Calculations on calcium peroxide (C2/c, monoclinic) (uniaxial [010] strain of +2%) with PBEsol yield a volume of 12.2 Å³/atom.